DFT results

Cr2NiIr2 (C2/m) was studied in r²SCAN, where its interband ε_2 at 0.5 eV equals 102, its interband ε_2 at 0.75 eV equals 82, its interband ε_2 at 1 eV equals 81, its interband ε_2 at 1.25 eV equals 67, its interband ε_2 at 1.5 eV equals 56 and its interband ε_2 at 2 eV equals 40.